Task: estimate the r2SCAN on HSE06 geometries result for the Cd-In pair (Cd$_\text{Ga}$–In$_\text{Ga}$) in wurtzite gallium nitride (space group P6$_{3}$mc) (charge +1, spin 1, about C1 symmetry, nucleus: N with 3 Ga at 1.93 to 1.95 Å and 1 Cd at 2.20 Å, 3.54 Å from the atom with the most spin).
Answer: quadrupolar coupling constant C$_{Q}$ for nitrogen-14 0.96 MHz and spin-up minus spin-down electron count in the atom's Voronoi cell 0.256 electrons

Q: What does r2SCAN on HSE06 geometries give for the Ge-Hf pair (Ge$_\text{Al}$–Hf$_\text{Al}$) in wurtzite aluminum nitride (charge -1, spin 1/2, about Cs symmetry, nucleus: N with 4 Al at 1.89 to 1.91 Å, 3.5 Å from the atom with the most spin, mean of 2 alike)?
A: The quadrupolar coupling constant C$_{Q}$ for nitrogen-14 is 0.17 MHz and the spin-up minus spin-down electron count in the atom's Voronoi cell is 0.022 electrons.

Q: What does r2SCAN on HSE06 geometries give for a Ni-on-Si substitution in sinoite (disilicon dinitride oxide) (charge 0, spin 2, about C1 symmetry, nucleus: N with 2 Si at 1.69 Å and 1 Ni at 1.85 Å, 1.85 Å from the atom with the most spin)?
A: The quadrupolar coupling constant C$_{Q}$ for nitrogen-14 is -0.90 MHz and the spin-up minus spin-down electron count in the atom's Voronoi cell is 0.329 electrons.

Task: estimate the r2SCAN on HSE06 geometries result for C on N's site next to a vacancy of B in BN (space group F-43m) (charge 0, spin 1, about C3v symmetry, nucleus: N with 4 B at 1.56 to 1.58 Å, 2.47 Å from the atom with the most spin, mean of 3 alike).
Answer: quadrupolar coupling constant C$_{Q}$ for nitrogen-14 0.24 MHz and spin-up minus spin-down electron count in the atom's Voronoi cell 0.036 electrons

Q: What does r2SCAN on HSE06 geometries give for the F-N pair (F$_\text{O}$–N$_\text{O}$) in HfSiO$_{4}$ (hafnium silicate) (space group I4$_{1}$/amd) (charge -1, spin 1/2, about Cs symmetry, nucleus: N with 1 Si at 1.63 Å and 2 Hf at 2.06 to 2.08 Å, part of the defect, 1.63 Å from the atom with the most spin) (remark: this charge is never the stable one)?
A: The quadrupolar coupling constant C$_{Q}$ for nitrogen-14 is 0.47 MHz and the spin-up minus spin-down electron count in the atom's Voronoi cell is 0.065 electrons.

Task: estimate the r2SCAN on HSE06 geometries result for a Pd-on-Si substitution in beta-silicon nitride (charge 0, spin 1, about C1 symmetry, nucleus: N with 2 Si at 1.68 to 1.69 Å and 1 Pd at 2.05 Å, 2.05 Å from the atom with the most spin) (remark: the ground state is unsure).
Answer: quadrupolar coupling constant C$_{Q}$ for nitrogen-14 -2.33 MHz and spin-up minus spin-down electron count in the atom's Voronoi cell 0.298 electrons

Task: estimate the r2SCAN on HSE06 geometries result for interstitial N in wurtzite ZnO (space group P63mc) (charge 0, spin 1/2, about Cs symmetry, nucleus: N with 1 O at 1.36 Å and 2 Zn at 1.93 to 1.94 Å, part of the defect and with the most spin).
Answer: quadrupolar coupling constant C$_{Q}$ for nitrogen-14 -5.74 MHz and spin-up minus spin-down electron count in the atom's Voronoi cell 0.730 electrons

Task: estimate the r2SCAN on HSE06 geometries result for N on O's site next to a vacancy of O in ZrSiO4 (space group I41/amd) (charge 0, spin 1/2, about Cs symmetry, nucleus: N with 1 Si at 1.64 Å and 2 Zr at 2.11 to 2.12 Å, part of the defect, 1.64 Å from the atom with the most spin) (remark: this charge is never the stable one).
Answer: quadrupolar coupling constant C$_{Q}$ for nitrogen-14 1.08 MHz and spin-up minus spin-down electron count in the atom's Voronoi cell 0.111 electrons

Q: What does r2SCAN on HSE06 geometries give for the N-S pair (N$_\text{O}$–S$_\text{O}$) in alpha-quartz silica (charge 0, spin 1/2, about C1 symmetry, nucleus: N with 2 Si at 1.68 to 1.69 Å, part of the defect and with the most spin)?
A: The quadrupolar coupling constant C$_{Q}$ for nitrogen-14 is 4.73 MHz and the spin-up minus spin-down electron count in the atom's Voronoi cell is 0.728 electrons.